First-principles data

r2SCAN run on Ni₂IrHf₅ (space group Fmmm), neutral Ni on the Hf site (Ni_Hf) (15-fold site), 32-atom simulation cell finished: density of states within about 0.4 eV of the Fermi level = 0.874 states/eV per atom
mBEEF run on RuFeYAsP (space group C2) finished: density of states within about 0.4 eV of the Fermi level = 0.378 states/eV per atom
MS-B86bl run on WNbTa₂C₃ (space group R3m) finished: density of states within about 0.4 eV of the Fermi level = 0.365 states/eV per atom
OFR2 run on ZnScMg₂ (space group F4̄3m) finished: density of states within about 0.4 eV of the Fermi level = 0.413 states/eV per atom
HSE06 run on SnSi₃C (space group C2/m) finished: density of states within about 0.4 eV of the Fermi level = 0.241 states/eV per atom
PBEsol run on HfZr4N4 (space group I4/m) finished: density of states within about 0.4 eV of the Fermi level = 0.397 states/eV per atom
PBEsol run on Hf3ZrTi2N6 (space group P4/mmm), neutral Zr-on-Ti antisite, 48-atom cell finished: density of states within about 0.4 eV of the Fermi level = 0.370 states/eV per atom
LDA run on HfWSiGe₃ (space group C2) finished: density of states within about 0.4 eV of the Fermi level = 0.302 states/eV per atom
r²SCAN-L run on SnAl₂Sr₃O₉ (space group P3̄m1), neutral Sr vacancy (V_Sr) (site 2 of 2), 45-atom simulation cell finished: density of states within about 0.4 eV of the Fermi level = 0.707 states/eV per atom
HSE12s run on AgCu5P (space group P4/mmm), O substituting for P, 1 in 4 finished: density of states within about 0.4 eV of the Fermi level = 0.207 states/eV per atom
LDA run on fcc Zr, substitutional Ti (Ti_Zr), sublattice concentration 1/27 finished: density of states within about 0.4 eV of the Fermi level = 1.508 states/eV per atom
LDA run on Mo₃Sc₁₅N₁₆F₂ (space group P1), long dopant–dopant distance finished: density of states within about 0.4 eV of the Fermi level = 0.310 states/eV per atom
TM run on CuY₂Mg₃ (space group R3̄m) finished: density of states within about 0.4 eV of the Fermi level = 0.947 states/eV per atom
PBEsol run on Y2Au3Al4Sn (space group P-4m2), neutral Al-on-Y antisite, 40-atom cell finished: density of states within about 0.4 eV of the Fermi level = 0.334 states/eV per atom
HSE06 run on Ru₆Nb₂TaTi₃ (space group P3̄m1), neutral Ti vacancy (V_Ti) (site 2 of 2), 36-atom simulation cell finished: density of states within about 0.4 eV of the Fermi level = 0.403 states/eV per atom
TM run on GaZnPu (space group Imma) finished: density of states within about 0.4 eV of the Fermi level = 1.352 states/eV per atom, spin polarisation near the Fermi level = 67.51 %, largest spin moment on one atom = 5.187 μB